Calculated properties

| Crystal | Symmetry | Case | Theory | Remark | Result |
|---|---|---|---|---|---|
| La2PtGe | P21/m | - | r²SCAN | - | E_f -1.09 eV atom⁻¹ |
| MnTaO4 | P-1 | - | HSE | - | calculated minimum direct energy gap 3.03 eV |
| ThHg6 | P4/mmm | (100)-oriented surface | r²SCAN | - | surface formation energy 0.60 J/m^2 |
| MgMnO3 | R-3 | - | Boltzmann equation in r2SCAN+U | without scattering by spins | κL,max/κL,min (r2SCAN+U, 300 K) 1.33; smallest principal value of the r2SCAN+U lattice thermal conductivity tensor at 300 K 18.34 W m-1 K-1; κl,avg (300 K, phonon BTE, r2SCAN+U) 22.42 W m-1 K-1 |
| Li2ZnSnTe4 | I-42m | (001) surface | r2SCAN+rVV10 | - | surface formation energy 0.42 J/m^2 |
| Tl2HgSnTe4 | I-42m | - | r²SCAN | - | total magnetic moment per atom 0.00 μB per atom |
| Ga27As25N2 | P1 | - | r²SCAN | - | E_f -0.41 eV atom⁻¹ |
| MnCo3 | Fm-3m | - | G0W0 from PBEsol | - | excited-electron lifetime at 2 eV from one-shot GW on top of PBEsol 3.2 fs; hot-electron inelastic scattering length at 2 eV by G0W0 starting from PBEsol 0.9 nm; hot-electron inelastic scattering length at 5 eV by G0W0 starting from PBEsol 1.0 nm; inelastic lifetime τ of 2 eV holes from PBEsol-based G0W0 2.9 fs; hole IMFP at 2 eV from PBEsol-based G0W0 0.5 nm; majority-to-minority electron IMFP ratio λ↑/λ↓ at 2 eV from G₀W₀ with a PBEsol starting point 28.7 |
| Ba3SiO5 | I4/mcm | - | r2SCAN with independent particles and HSE06's gap | - | constringence 47.0 |
| SrCdF4 | I41/a | - | Boltzmann equation in r2SCAN | - | r2SCAN average phonon linewidth-to-frequency ratio at 300 K 9.8 % |
| Ruddlesden–Popper Ba3Zr2O7 | - | - | Boltzmann equation in r2SCAN | - | Wigner coherence term as a fraction of the total lattice thermal conductivity at 300 K (r2SCAN, Boltzmann transport) 14.08 %; κL,max/κL,min at 300 K (r2SCAN, BTE) 1.89; minimum over directions of the r2SCAN lattice thermal conductivity (LTC) at 300 K 1.97 W m-1 K-1; mean relative spectral width of the phonon modes at 300 K from Boltzmann transport theory at the r²SCAN level 4.42 %; isotropic average of the lattice thermal conductivity tensor at 300 K (Boltzmann transport, r2SCAN meta-GGA) 3.13 W m-1 K-1 |
| Ag2InGaS4 | I-4 | gap: HSE06, wavelength: 248, thickness: 500 | r2SCAN with independent particles and HSE06's gap, where absorption reaches 1 per μm | - | threshold energy hν for an absorption coefficient of 1 per micron 1.97 eV |
| GaMoF6 | R-3 | - | r2SCAN+U | the magnetic order is undecided | highest magnetic moment on any atom 1.78 μ_B; magnetic polarization J 0.34 T; energetic preference for ferromagnetism over the lowest-lying alternative ordering 0.0 meV per magnetic atom |
| trirutile CoTa2O6 | - | - | r2SCAN+U | - | ρ 8.31 g/cm³; E_hull (compound itself excluded from the hull) -42 meV atom⁻¹ |
| Sc2TeO6 | P321 | - | an optimally tuned hybrid with spin-orbit coupling | - | calculated Eg 5.78 eV |
| Mg3Pd4Bi | Im-3m | - | r2SCAN+rVV10 | - | ρ 8.74 g/cm³; E_hull (compound itself excluded from the hull) 50 meV atom⁻¹; E_coh 3.77 eV atom⁻¹; DOS at EF 0.38 per eV per atom |
| LiBeB | P21/m | - | r2SCAN+rVV10 | - | ρ 1.41 g/cm³; E_hull (compound itself excluded from the hull) 29 meV atom⁻¹; E_coh 4.06 eV atom⁻¹; DOS at EF 0.10 per eV per atom |
| Ti8N5 | P-4m2 | (100)-oriented surface | r²SCAN | - | surface formation energy 1.80 J/m^2 |
| orthorhombic antiperovskite Ca3GeO | Pnma | - | r²SCAN | - | lattice contribution to the thermal conductivity at 300 K, maximized over direction (Boltzmann equation, r2SCAN functional) 2.98 W m-1 K-1 |
| GaTi4N3 | P63/mmc | - | r²SCAN | - | second-highest principal plasma energy divided by the highest 0.97; solar absorptance of a flat surface 38 %; daylight transmittance at a film thickness of 10 nm 24 %; Q_LSP (−ε′/ε″) at 633 nm 0.376; spectral reflectance at 633 nm 67 %; reflectance contrast between polarisations at 633 nm 6 points |
| Ti4AgIn | P4/mmm | (001)-oriented surface | r²SCAN | - | surface formation energy 1.43 J/m^2 |
| MgBr2 | P-3m1 | temperature: 300 | Boltzmann equation in r2SCAN+U+rVV10 | - | average κ_lat (r2SCAN+U, 300 K) 4.45 W m-1 K-1; lattice thermal conductivity along the least conductive direction at 300 K (BTE, r2SCAN+U) 0.95 W m-1 K-1; r2SCAN+U Boltzmann-transport phonon thermal conductivity anisotropy factor (highest/lowest direction) at T = 300 K 6.52; mean relative phonon linewidth at 300 K (BTE, r2SCAN+U) 4.17 %; relative contribution of phonon coherences to the lattice thermal conductivity at 300 K (BTE, r2SCAN+U) 2.11 % |
| AgHg2AlTe4 | I-42m | temperature: 300, bands: hse06, carriers: electrons, doping: 19 | AMSET (r2SCAN's bands fitted to HSE06's, without spin-orbit coupling) | - | n-type Seebeck coefficient S (10¹⁹ cm⁻³, 300 K, AMSET) -59 μV K⁻¹; peak n-type thermoelectric power factor S²σ at 300 K from AMSET 6.3 μW/(cm K²); (S²σ)_max along the best-performing axis (n-type, T = 300 K, AMSET) 6.6 μW/(cm K²); n-type power factor anisotropy at 300 K (AMSET, best-axis peak over worst-axis value at the same doping) 1.1; maximum figure of merit zT under electron doping at 300 K using an assumed lattice thermal conductivity 0.16 |
| MgHgO2 | R-3m | - | r²SCAN | - | calculated Eg 2.40 eV |